1. ZrTeS4, neutral Zr-on-Te antisite in a sheet, 36-atom cell: r2SCAN+D3(BJ) electron affinity 4.80 eV
2. (0 1 0)-oriented Li<sub>2</sub>BrI surface (Cm, #8), 6.5 Å thick film: LDA electron affinity 1.92 eV
3. (0 1 0)-oriented ZnSnAsSb surface (Cc, #9), 4.3 Å thick film: r2SCAN electron affinity 4.23 eV
4. (10-11)-oriented MgGeO<sub>3</sub> ilmenite surface, 12.3 Å thick film: HSE06 electron affinity 2.77 eV
5. (1 1 0)-oriented SrV<sub>3</sub>O<sub>8</sub> surface (C2/m, #12), 4.7 Å thick film: LDA electron affinity 5.66 eV
6. MnO2 (I4/m), (110) surface, 6.9 Å film: HSE06 (remark: not the ground state) electron affinity 6.85 eV [measured: MnO2 (β, P42/mnm): electron affinity 5.29 eV (pyrolytic, high vacuum after heat treatment)]
7. (1 0 0)-oriented Al<sub>3</sub>PAs<sub>2</sub> surface (C2, #5), 17.8 Å thick film: optPBE-vdW electron affinity 4.50 eV
8. (11-20)-oriented CsICl<sub>6</sub> surface (R-3m, #166), 20.0 Å thick film: r2SCAN electron affinity 5.05 eV
9. (1 0 0)-oriented TlNbOF<sub>4</sub> surface (C2, #5), 13.9 Å thick film: PBEsol electron affinity 4.21 eV
10. TaSe<sub>2</sub>H (R3m, #160), free-standing 2D crystal, number of layers: 2: rev-vdW-DF2 electron affinity 3.99 eV
11. (0 0 1)-oriented Pb<sub>2</sub>SSe surface (P4/nmm, #129), 12.3 Å thick film: r2SCAN electron affinity 3.20 eV
12. LiTaO2 (P63/mmc), (11-20) surface, 5.8 Å film: r2SCAN electron affinity 2.99 eV
13. (1 0 0)-oriented Fr<sub>2</sub>HgF<sub>2</sub>Cl<sub>2</sub> surface (I4/mmm, #139), 9.9 Å thick film: HISS electron affinity 2.32 eV
14. RbAg3Se2 (C2/m), (110) surface, 8.3 Å film: SCAN+rVV10 electron affinity 2.74 eV
15. MgMn2O8, Re substituting for Mn in a sheet, 1 in 6: HSE06 (remark: doubtful) electron affinity 6.37 eV
16. (0 0 1)-oriented AgAs<sub>2</sub> surface (P2<sub>1</sub>/c, #14), 11.6 Å thick film: sX-LDA electron affinity 4.97 eV